DFT results

compound, case, method, remark, separation between the Y under attack and the departing O [Å], internuclear distance r between the attacked yttrium and the nitrogen of the attacking molecule [Å], separation of the migrating hydrogen from the molecule-derived nitrogen [Å], distance between the leaving O and the transferred H [Å]
amorphous Y2O3, "reaction Y-O + NH3 → Y-NH2 + H-O of one molecule with one Y-O bond, at one 2.21 Å bond picked as typical, with the attacked Y bonded to 6 O, and the leaving O to 4 Y at angles of 94°, 106° and 132° to the bond, in the product", r2SCAN+rVV10, a learned potential made the glass; other bonds change too; the attacked bond doesn't fully break, 2.45, 2.50, 3.62, 0.99